We ran PET-MAD-S 1.6 (machine-learned potential) on gallium indium nitride (Ga$_{5}$InN$_{6}$) (Cm, No. 8) and found that its formation energy per atom is -0.6 eV atom⁻¹.
We ran DFT-PBEsol on zinc-blende InSb and found that its formation energy per atom is -0.1 eV atom⁻¹. As measured, InSb (F-43m) has a formation enthalpy of -30.5 kJ/mol (298.15 K).
We ran MACE-MPA-0 (machine-learned potential) on ordered GeSe$_{0.5}$Te$_{0.5}$ (R$\bar{3}$m, No. 166) and found that its formation energy per atom is -0.2 eV atom⁻¹.
When InGaNAs (P3m1, No. 156) is calculated with DFT-PBEsol, the formation energy per atom is 0.0 eV atom⁻¹.
We ran DFT-PBE on titanium niobium vanadium nitride (TiNbVN$_{3}$) (C2/c, No. 15) and found that its formation energy per atom is -1.2 eV atom⁻¹.
We ran PET-OMat-S+D3(BJ) (machine-learned potential) on BiSbTe$_{3}$ (C2/m, No. 12) and found that its formation energy per atom is -0.2 eV atom⁻¹.
When CsH2PO3Te (Cm) is calculated with DFT (LDA) (remark: doubtful: it includes the strain energy of another functional's geometry), the formation energy per atom is -1.6 eV atom⁻¹.
When cobalt nickel silicide (CoNi$_{3}$Si$_{8}$) (P4/mmm, No. 123) is calculated with DFT-r2SCAN (remark: doubtful: it includes the strain energy of another functional's geometry), the formation energy per atom is -0.4 eV atom⁻¹.
When Fe$_{3}$Cu$_{4}$In intermetallic (Pmmm, No. 47) is calculated with DFT (LDA) (remark: doubtful: it includes the strain energy of another functional's geometry), the formation energy per atom is 0.2 eV atom⁻¹.
When VHfCN (P4/mmm, No. 123) is calculated with MACE-MPA-0 (machine-learned potential), the formation energy per atom is -0.9 eV atom⁻¹.
We ran DFT-PBEsol on ScHf$_{2}$V intermetallic (Pmm2, No. 25) (remark: doubtful: it includes the strain energy of another functional's geometry) and found that its formation energy per atom is 0.2 eV atom⁻¹.
We ran DFT-PBE on zinc iron selenide (ZnFe$_{2}$Se$_{4}$) (Fd$\bar{3}$m, No. 227) and found that its formation energy per atom is -0.3 eV atom⁻¹.
We ran PET-OMat-S (machine-learned potential) on AgScSTe (P1, No. 1) and found that its formation energy per atom is -0.9 eV atom⁻¹.
We ran DFT-PBE on Rb3As5O9 (P31m) and found that its formation energy per atom is -1.4 eV atom⁻¹.
When Ta2NbMoP4 (P3m1, no. 156) is calculated with rSCAN (remark: doubtful: it includes the strain energy of another functional's geometry), the formation energy per atom is -1.0 eV atom⁻¹.
We ran DFT-PBEsol on indium copper oxide (In$_{3}$Cu$_{5}$O$_{4}$) (Pm, No. 6) and found that its formation energy per atom is -0.4 eV atom⁻¹.
We ran DFT-PBE on MgP$_{2}$O$_{6}$ (P4$_{2}$/mnm, No. 136) and found that its formation energy per atom is -1.8 eV atom⁻¹.
We ran PET-MAD-S 1.6 (machine-learned potential) on AlB$_{3}$As$_{4}$ (Pmm2, No. 25) (remark: doubtful: it includes the strain energy of another functional's geometry) and found that its formation energy per atom is 0.3 eV atom⁻¹.
We ran MACE-MPA-0 (machine-learned potential) on Al3GaN4 (Pm-3m) and found that its formation energy per atom is -0.9 eV atom⁻¹.
We ran PBE+D3(BJ) on CdHgSSe (P3m1, No. 156) (remark: doubtful: it includes the strain energy of another functional's geometry) and found that its formation energy per atom is -0.4 eV atom⁻¹.
When Zn5S4Se (Cm) is calculated with DFT-PBEsol, the formation energy per atom is -0.8 eV atom⁻¹.
When lutetium ruthenium silicide (Lu$_{2}$Ru$_{3}$Si$_{5}$) (Ibam, No. 72) is calculated with PET-OMat-S (machine-learned potential), the formation energy per atom is -0.8 eV atom⁻¹.
When YSc3InN5 (R3m) is calculated with PET-MAD-S 1.6 (machine-learned potential), the formation energy per atom is -1.7 eV atom⁻¹.
We ran WC on ordered Sr$_{0.5}$Ba$_{0.5}$F$_{2}$ (P4/mmm, No. 123) and found that its formation energy per atom is -3.9 eV atom⁻¹.